Simulation summary

Within RPBE, an H interstitial at the Σ3 (111)[1-10] symmetric tilt grain boundary of CsCl-type NiAl (segregant areal density 1.76 nm^-2) (remark: not checked against measurements) is found to have a segregation energy from the same sort of site in bulk NiAl (negative if bound) (most stable site) of -0.60 eV.